Computed values

- Zn$_3$HgSe$_3$S(221) [Cm, No. 8]: r2SCAN+rVV10 surface formation energy 0.50 J/m^2